DFT results

With r2SCAN meta-GGA, we obtain for AuBa3 in P4/mmm, tetragonal a ρλ along the worst axis of 38.8 ×10⁻¹⁶ Ω m² and a degree of transport spin polarisation of 24 %.

With r2SCAN meta-GGA, we obtain for Ga3Ta2Zr4C3 in C2/c, monoclinic a ρλ along the worst axis of 34.5 ×10⁻¹⁶ Ω m².

Calculations on HfTi2Pd2 in I4/mmm with r2SCAN meta-GGA yield a ρλ along the worst axis of 25.4 ×10⁻¹⁶ Ω m² and a degree of transport spin polarisation of 1 %.

With r2SCAN meta-GGA, we obtain for Ir2Ta in C2/m, monoclinic a ρλ along the worst axis of 22.1 ×10⁻¹⁶ Ω m².

Calculations on PtIr3 in R-3m, rhombohedral with r2SCAN meta-GGA yield a ρλ along the worst axis of 6.54 ×10⁻¹⁶ Ω m².

Calculations on GaPtIrSc in Pmmm, orthorhombic with r2SCAN meta-GGA yield a ρλ along the worst axis of 17.8 ×10⁻¹⁶ Ω m².

Calculations on vanadium digermanide in P6_222, hexagonal with r2SCAN meta-GGA yield a ρλ along the worst axis of 27.3 ×10⁻¹⁶ Ω m² and a degree of transport spin polarisation of -46 %.

With r²SCAN+rVV10, we obtain for Sn2Sr2AsP in P4mm, tetragonal a ρλ along the worst axis of 75.9 ×10⁻¹⁶ Ω m².

Calculations on Bi2GaLa7N2 in I4/mmm, tetragonal with r²SCAN+rVV10 yield a ρλ along the worst axis of 66.9 ×10⁻¹⁶ Ω m².

With r2SCAN meta-GGA, we obtain for Sn2Zr3ScC2 in P3m1, trigonal a ρλ along the worst axis of 33.1 ×10⁻¹⁶ Ω m².

Calculations on Ag3BO3 in P63/mmc with r²SCAN+rVV10 yield a ρλ along the worst axis of 214 ×10⁻¹⁶ Ω m².

With r2SCAN meta-GGA, we obtain for CaHf2N3 in P63/mmc a ρλ along the worst axis of 33.2 ×10⁻¹⁶ Ω m².

With r2SCAN meta-GGA, we obtain for Pd2Sc2Ge3 in Cmcm, orthorhombic a ρλ along the worst axis of 39.4 ×10⁻¹⁶ Ω m².

With r2SCAN meta-GGA, we obtain for MgY4S5 in I4/m, tetragonal a ρλ along the worst axis of 24.8 ×10⁻¹⁶ Ω m².

Calculations on Au10LaSr in Pmmm, orthorhombic with r2SCAN meta-GGA yield a ρλ along the worst axis of 25.5 ×10⁻¹⁶ Ω m².

Calculations on HfPdAl in P-62c with r2SCAN meta-GGA yield a ρλ along the worst axis of 71.2 ×10⁻¹⁶ Ω m².

Calculations on Ti5InSb2 in I4/mcm with r2SCAN meta-GGA yield a ρλ along the worst axis of 61.5 ×10⁻¹⁶ Ω m².

Calculations on NiTi4Si in P4/mcc, tetragonal with r2SCAN meta-GGA yield a ρλ along the worst axis of 25.7 ×10⁻¹⁶ Ω m².

With r2SCAN meta-GGA, we obtain for Zn5Cu2Rh in I4/mmm, tetragonal a ρλ along the worst axis of 17.0 ×10⁻¹⁶ Ω m².

Calculations on Pt9La2Sr in R-3m, rhombohedral with r2SCAN meta-GGA yield a ρλ along the worst axis of 35.1 ×10⁻¹⁶ Ω m².

Calculations on NiScAs in P6_3mc, hexagonal with r2SCAN meta-GGA yield a ρλ along the worst axis of 160 ×10⁻¹⁶ Ω m².

Calculations on ZnRhDy in Pnma, orthorhombic with r2SCAN meta-GGA yield a ρλ along the worst axis of 27.6 ×10⁻¹⁶ Ω m².

Calculations on Au4Y3Ge2 in C2/m, monoclinic with r2SCAN meta-GGA yield a ρλ along the worst axis of 38.8 ×10⁻¹⁶ Ω m².

With r2SCAN meta-GGA, we obtain for LaTi4S8 in R-3m a ρλ along the worst axis of 235 ×10⁻¹⁶ Ω m² and a degree of transport spin polarisation of 0.0 %.

With r2SCAN meta-GGA, we obtain for Pt3RhBa2Ge4 in P-4m2, tetragonal a ρλ along the worst axis of 60.2 ×10⁻¹⁶ Ω m².

Calculations on LaCu2Zn in R3m with r2SCAN meta-GGA yield a ρλ along the worst axis of 15.1 ×10⁻¹⁶ Ω m².

With r2SCAN meta-GGA, we obtain for Mg7Sr3Ge4 in C2/m, monoclinic a ρλ along the worst axis of 60.3 ×10⁻¹⁶ Ω m².

With r2SCAN meta-GGA, we obtain for ZnRh6Mg5 in Immm, orthorhombic a ρλ along the worst axis of 9.68 ×10⁻¹⁶ Ω m².

With r2SCAN meta-GGA, we obtain for Ni6SbTe2 in I4mm, tetragonal a ρλ along the worst axis of 57.9 ×10⁻¹⁶ Ω m².

Calculations on Ru2Mn in Cmcm, orthorhombic with r2SCAN meta-GGA yield a ρλ along the worst axis of 16.1 ×10⁻¹⁶ Ω m².

With r2SCAN meta-GGA, we obtain for ZnCu2PdSc4 in R-3m, rhombohedral a ρλ along the worst axis of 13.4 ×10⁻¹⁶ Ω m².

With r2SCAN meta-GGA, we obtain for SnTi6Sb in Amm2, orthorhombic a ρλ along the worst axis of 36.0 ×10⁻¹⁶ Ω m².